Q: What does r2SCAN+rVV10 give for a Cu atom occupying a Zn lattice site in Ca3ZnMnO6 (R-3c) (substitution level 1/4) (remark: not the ground state)?
A: The total spin moment ms of the cell is 13 μ_B and the highest spin moment of any atom is 2.608 μ_B.

Q: What does WC give for the (1 0 0) face of Ta3Ge2 (P4/mbm) (t_film = 13.6 Å)?
A: The workfunction is 4.44 eV.

Q: What does PET-OMAD-S (machine-learned potential) give for Rh substituting for Pt (site 1 of 2) in TiPt3Te8 (P-3m1) (1 in 12) (remark: doubtful: it includes the strain energy of another functional's geometry)?
A: The ΔE_sub is -0.10 eV.

Q: What does PET-OMat-S (machine-learned potential) give for Cu2InSe2S (Cc)?
A: The bulk elastic modulus is 61 GPa.